formula, symmetry, functional, result
K2HgSnSb2, P3m1, r²SCAN+rVV10, nearest neighbours (Hg–Sb) 2.71 Å; nearest neighbours (Sn–Sb) 3.01 Å; nearest neighbours (K–Sb) 3.55 Å; nearest neighbours (K–Sn) 3.62 Å
FeNp2N3, Immm, DFT-r2SCAN, volume 12.9 Å³ per atom